Nb2Mn3Co in R-3m
functional: r2SCAN
Mn quadrupolar coupling constant C$_Q$ (absolute value): 12.0 MHz
position of the highest-frequency peak in the manganese NQR spectrum: 3.45 MHz
V$_{zz}$(Co): -2.95 ×10²¹ V/m²
asymmetry parameter of the electric field gradient at Co: 0.41
Co quadrupolar coupling constant C$_Q$ (absolute value): 30.0 MHz
position of the highest-frequency peak in the cobalt NQR spectrum: 6.32 MHz

FeGe$_2$In$_3$La$_3$ in P$\bar{6}$2m
functional: r2SCAN
Ge quadrupolar coupling constant C$_Q$ (absolute value): 54.5 MHz
position of the highest-frequency peak in the germanium NQR spectrum: 9.09 MHz

GaHfMn$_4$ in F$\bar{4}$3m
functional: r2SCAN
Mn quadrupolar coupling constant C$_Q$ (absolute value): 36.8 MHz
position of the highest-frequency peak in the manganese NQR spectrum: 10.4 MHz
V$_{zz}$(Ga): -0.81 ×10²¹ V/m²
asymmetry parameter of the electric field gradient at Ga: 0.00
Ga quadrupolar coupling constant C$_Q$ (absolute value): 3.36 MHz
position of the highest-frequency peak in the gallium NQR spectrum: 1.68 MHz

Hf2Ta2Ir in I4/mmm
functional: r2SCAN
Ta quadrupolar coupling constant C$_Q$ (absolute value): 1492 MHz
position of the highest-frequency peak in the tantalum NQR spectrum: 320 MHz

C17H15ClO in P-1
functional: r2SCAN+rVV10
Cl quadrupolar coupling constant C$_Q$ (absolute value): 67.0 MHz
position of the highest-frequency peak in the chlorine NQR spectrum: 33.6 MHz

CdCl$_6$LaRb in P$\bar{3}$1c
functional: r2SCAN+rVV10
La quadrupolar coupling constant C$_Q$ (absolute value): 13.9 MHz
position of the highest-frequency peak in the lanthanum NQR spectrum: 2.98 MHz
V$_{zz}$(Cd): -0.65 ×10²¹ V/m²
asymmetry parameter of the electric field gradient at Cd: 0.00
V$_{zz}$(Cl): 5.11 ×10²¹ V/m²
asymmetry parameter of the electric field gradient at Cl: 0.76

NbVW6 in P4/mmm
functional: r2SCAN
V quadrupolar coupling constant C$_Q$ (absolute value): 0.489 MHz
position of the highest-frequency peak in the vanadium NQR spectrum: 0.105 MHz

CuLa$_8$Zn$_2$ in C2/m
functional: r2SCAN
Zn quadrupolar coupling constant C$_Q$ (absolute value): 8.39 MHz
position of the highest-frequency peak in the zinc NQR spectrum: 2.42 MHz